[r2SCAN meta-GGA] TiSnGeSiO8 (space group P1): mass density = 2.990 g/cm³, mean nearest-neighbour (NN) spacing = 1.712 Å, cell parameter a = 5.382 Å, unit cell dimension b = 5.430 Å, lattice parameter c = 7.514 Å, Sn–neighbour distance averaged over the 4 closest atoms = 1.939 Å
[r2SCAN meta-GGA] In2Ga4P2Sb3As (space group P1): mass density = 5.262 g/cm³, mean nearest-neighbour (NN) spacing = 2.475 Å, cell parameter a = 7.280 Å, unit cell dimension b = 7.295 Å, lattice parameter c = 7.330 Å, As–neighbour distance averaged over the 4 closest atoms = 2.540 Å
[DFT (PBE)] Pb3Cd3SeS2Te3 (space group Cm): mass density = 7.282 g/cm³, mean nearest-neighbour (NN) spacing = 2.927 Å, cell parameter a = 7.456 Å, unit cell dimension b = 12.90 Å, lattice parameter c = 7.472 Å, lattice angle β of the conventional cell = 109.5 degrees
[DFT (PBE)] AgSb3 (space group Pm-3m): mass density = 7.653 g/cm³, mean nearest-neighbour (NN) spacing = 3.311 Å, cell parameter a = 4.682 Å, Ag–neighbour distance averaged over the 12 closest atoms = 3.311 Å, Sb–neighbour distance averaged over the 12 closest atoms = 3.311 Å
[DFT (PBE)] Y2AlSc4N7 (space group C2/m): mass density = 4.725 g/cm³, mean nearest-neighbour (NN) spacing = 2.232 Å, cell parameter a = 10.76 Å, unit cell dimension b = 3.239 Å, lattice parameter c = 9.789 Å, lattice angle β of the conventional cell = 95.99 degrees
[DFT (PBEsol)] Ta8C5 (space group R-3m): mass density = 14.95 g/cm³, mean nearest-neighbour (NN) spacing = 2.170 Å, cell parameter a = 6.195 Å, lattice parameter c = 15.11 Å, Ta–neighbour distance averaged over the 3 closest atoms = 2.173 Å
[PBE+D3(BJ)] In9AlGa2Se12 (space group P31m): mass density = 5.307 g/cm³, mean nearest-neighbour (NN) spacing = 2.604 Å, cell parameter a = 6.843 Å, lattice parameter c = 16.57 Å, Ga–neighbour distance averaged over the 4 closest atoms = 2.570 Å, Al–neighbour distance averaged over the 4 closest atoms = 2.527 Å
[DFT (PBE)] Na2TaNbO6 (space group R3): mass density = 5.628 g/cm³, mean nearest-neighbour (NN) spacing = 2.026 Å, cell parameter a = 5.544 Å, lattice parameter c = 13.82 Å, Na–neighbour distance averaged over the 6 closest atoms = 2.522 Å